Simulation summary

rev-vdW-DF2 run on α-cristobalite SiO₂(101) with a single-silanol density of 4.9 nm⁻², band of the antisymmetric deformation of CH3 bonded to N (mixed with the umbrella of CH3 bonded to N; 12 modes per cell) at the reacting site after the step B-O-H* + Hf(NMe2)4 → B-O-Hf(NMe2)3* + HNMe2 (earlier: BCl3 binds at O-H and loses Cl as HCl, then H2O replaces the grafted group's Cl with OH, releasing HCl (twice)), simulation cell of 1.6 nm² (remark: such values missed their lab check in r2SCAN+rVV10; the product may have lower forms) finished: intensity-weighted band center in the harmonic approximation = 1438 cm⁻¹